AgS2 (space group Cc), V(S)× defect (site 4 of 4), 36-atom host supercell / r2SCAN / maximum host-atom displacement: 0.801 Å
MnFe6Ga (space group P-6m2), He(i)× defect, 24-atom host supercell / PBEsol (remark: doubtful) / maximum host-atom displacement: 0.301 Å
Gd3FeAlS7 (space group P63), neutral F interstitial, 24-atom cell / PBEsol / maximum host-atom displacement: 0.415 Å
TaPt4 (space group C2/m), N(i)× defect, 30-atom host supercell / r2SCAN / maximum host-atom displacement: 0.179 Å
WRh7 (space group Fm-3m), B(i)× defect, 32-atom host supercell / r2SCAN / maximum host-atom displacement: 0.106 Å
ordered GeS0.375Te0.625 (space group Cm), Li(i)× defect, 32-atom host supercell / PBEsol / maximum host-atom displacement: 0.611 Å
Ba2SrV2O8 (space group R-3m), neutral O interstitial, 26-atom cell / HSE06 / maximum host-atom displacement: 0.173 Å
Na2SVO4F3 (space group P-1), neutral H interstitial, 44-atom cell / r2SCAN / maximum host-atom displacement: 0.621 Å
Cd2ZnSSe2 (space group Pm), Zn(i)× defect, 48-atom host supercell / r2SCAN / maximum host-atom displacement: 0.311 Å
TcCl3 (space group C2/m), neutral Cl interstitial, 32-atom cell / r²SCAN+rVV10 / maximum host-atom displacement: 0.965 Å
CuHgInTe3 (space group Cm), Te(i)× defect, 36-atom host supercell / r2SCAN / maximum host-atom displacement: 1.925 Å
CsKSeF6 (space group P312), neutral Li interstitial, 27-atom cell / r2SCAN / maximum host-atom displacement: 0.537 Å